Formula, Space group, System, Theory, Remark, Result, observed
ordered Al0.25Ga0.75Sb, P-43m, -, PET-OMat-S (machine-learned potential), -, mixing enthalpy with respect to F-43m GaSb and F-43m AlSb 1.262 meV atom⁻¹, -
Pb3SiO8, Immm, -, B3LYP+SOC, -, computed E_g^dir 1.079 eV, -
ordered Sn0.5Ge0.5O2, P21212, -, r2SCAN meta-GGA, -, lattice parameter along the a axis 4.504 Å; cell parameter along the b axis 5.029 Å; lattice constant c 5.543 Å; ρ 6.754 g/cm3; mean nearest-neighbor separation 1.915 Å, -
MgAu2Sn, P4/mmm, -, rev-vdW-DF2, doubtful: it includes the strain energy of another functional's geometry, formation enthalpy -0.23 eV atom⁻¹, -
MgPd5Te, P4/mmm, -, M06-SX, -, density of states within about 0.2 eV of the Fermi energy 0.208 states/eV per atom, -
Ba4MgSe5, R-3m, -, r2SCAN meta-GGA, -, formation enthalpy -2.13 eV atom⁻¹, -
V2PdAuS4, P-3m1, -, LDA (VWN), -, density of states within about 0.2 eV of the Fermi energy 0.438 states/eV per atom, -
Co5Al3, Im-3m, -, r2SCAN meta-GGA, -, volume 11.4 Å³ per atom, -
BSiAsN4, R3, -, DFT (PBEsol), -, elastic stiffness constant C13 103.3 GPa; elastic stiffness constant C33 306.7 GPa; elastic stiffness constant C44 22.56 GPa; polycrystalline Poisson's ratio ν (Hill average) 0.344, -
HfPt2Se5Te, Cm, -, r²SCAN+SOC, doubtful: it includes the strain energy of another functional's geometry, formation enthalpy -0.73 eV atom⁻¹, -
RbCsNa2SeS, Imm2, -, r2SCAN meta-GGA, -, computed E_g^dir 2.833 eV, -
ordered ZnS0.5Se0.25Te0.25, Amm2, -, PBEsol+D3(BJ), without LO-TO splitting, top zone-centre optical mode 334 cm⁻¹, -
Hf2Si, I4/mcm, +2.4% (001) biaxial strain, BEEF-vdW, -, volume 19.3 Å³ per atom, -
ordered KMg0.5Cd0.5As, P-4m2, -, PET-OMAD-S (machine-learned potential), -, lowest optical-branch frequency at the BZ center (negative for an imaginary mode) 84.18 cm⁻¹, -
spinel ZnGa2O4, Fd-3m, -, r2SCAN meta-GGA, -, lattice parameter along the a axis 8.348 Å; ρ 6.138 g/cm3; mean nearest-neighbor separation 1.980 Å; shortest center-to-vertex distance in the Ga coordination polyhedron 1.995 Å; longest Ga–X distance (X = first-shell neighbor) 1.995 Å, "a = 8.323 Å (spinel), density = 6.17 g/cm³ (spinel, single crystal)"
Pd3InSnSe2, R-3m, -, PET-OMat-S (machine-learned potential), without LO-TO splitting, top zone-centre optical mode 249 cm⁻¹, -